DFT results

Crystal  Symmetry  Case  Method  Result
perovskite KZnF3  -  electrons  r²SCAN + spin-orbit coupling  Seebeck coefficient α for a doping density of 1e+18/cm³ at 600 K -484 uV/K; Seebeck coefficient α for a doping density of 1e+19/cm³ at 600 K -289 uV/K; Seebeck coefficient α for a doping density of 1e+20/cm³ at 600 K -117 uV/K
cadmium zinc sulfide Cd3ZnS4  P-43m  -  DFT-r2SCAN  ν of the strongest IR band 237 cm^-1; I_IR of the strongest band 2146 km/mol; IR intensity summed over all modes 2250 km/mol; maximum polar-mode LO frequency ω_LO 307 cm^-1
Al4CON2  I-42m  at 600 K  DFT-r2SCAN  phonon frequency below which 50% of the heat is carried 190 cm^-1; phonon frequency below which 90% of the heat is carried 353 cm^-1
aluminum nitride AlN  P4_2/mnm  temp. 600 K  DFT-r2SCAN  phonon frequency below which 50% of the heat is carried 173 cm^-1; phonon frequency below which 90% of the heat is carried 387 cm^-1